{"formula": "ordered NaIn0.5Ga0.5Se2", "sg": "Amm2", "xc": "DFT (PBEsol)", "frequency of the lowest Γ-point optical mode (negative values denote imaginary frequencies) [cm⁻¹]": 23.57}
{"formula": "AgRhMg5", "sg": "P4/mmm", "xc": "HSE06 hybrid DFT", "frequency of the lowest Γ-point optical mode (negative values denote imaginary frequencies) [cm⁻¹]": 73.37}
{"formula": "C10H9NO2", "sg": "P21", "case": "at 4 GPa", "xc": "r2SCAN+D3(BJ)", "frequency of the lowest Γ-point optical mode (negative values denote imaginary frequencies) [cm⁻¹]": 51.06}
{"formula": "In5P2As2Sb", "sg": "C2", "xc": "DFT (PBEsol)", "frequency of the lowest Γ-point optical mode (negative values denote imaginary frequencies) [cm⁻¹]": 54.86}
{"formula": "ordered In0.6Ga0.4P0.4As0.6", "sg": "Cm", "xc": "MACE-MPA-0 (machine-learned potential)", "frequency of the lowest Γ-point optical mode (negative values denote imaginary frequencies) [cm⁻¹]": 54.08}
{"formula": "Pt2WS4Te2", "sg": "C2/m", "xc": "PET-OMat-S (machine-learned potential)", "frequency of the lowest Γ-point optical mode (negative values denote imaginary frequencies) [cm⁻¹]": 39.35}
{"formula": "TaZrSe2Te2", "sg": "P-3m1", "xc": "rVV10", "frequency of the lowest Γ-point optical mode (negative values denote imaginary frequencies) [cm⁻¹]": 25.08}
{"formula": "Y3Ag4Al2", "sg": "C2/m", "xc": "PET-OMat-S (machine-learned potential)", "frequency of the lowest Γ-point optical mode (negative values denote imaginary frequencies) [cm⁻¹]": 33.81}
{"formula": "CuNdO3", "sg": "Pm-3m", "xc": "SevenNet-0 (machine-learned potential)", "frequency of the lowest Γ-point optical mode (negative values denote imaginary frequencies) [cm⁻¹]": -57.74}
{"formula": "TaVCTe2", "sg": "P3m1", "xc": "rVV10", "frequency of the lowest Γ-point optical mode (negative values denote imaginary frequencies) [cm⁻¹]": 73.39}
{"formula": "Ga2La", "sg": "P6/mmm", "case": "+2% uniaxial strain along [1-100], other dimensions held", "xc": "DFT (PBEsol)", "frequency of the lowest Γ-point optical mode (negative values denote imaginary frequencies) [cm⁻¹]": 52.51}
{"formula": "Pb2Hg2MgSe5", "sg": "I-4m2", "xc": "PET-OMAD-S (machine-learned potential)", "frequency of the lowest Γ-point optical mode (negative values denote imaginary frequencies) [cm⁻¹]": -28.88}
{"formula": "HfCo6Sn", "sg": "P4/mmm", "xc": "PET-OMat-S (machine-learned potential)", "frequency of the lowest Γ-point optical mode (negative values denote imaginary frequencies) [cm⁻¹]": 87.48}
{"formula": "Mo6NbTi", "sg": "P4/mmm", "xc": "MACE-MPA-0 (machine-learned potential)", "frequency of the lowest Γ-point optical mode (negative values denote imaginary frequencies) [cm⁻¹]": 142.3}
{"formula": "C8H10ClN3O", "sg": "P-1", "xc": "PET-OMAD-S+D3(BJ) (machine-learned potential)", "remark": "doubtful: it relaxed to a cell whose proportions differ from the given one's by over 8%", "frequency of the lowest Γ-point optical mode (negative values denote imaginary frequencies) [cm⁻¹]": 49.55}
{"formula": "Al4Cu2Fe", "sg": "I4/mmm", "xc": "EAM (force field)", "frequency of the lowest Γ-point optical mode (negative values denote imaginary frequencies) [cm⁻¹]": 58.51}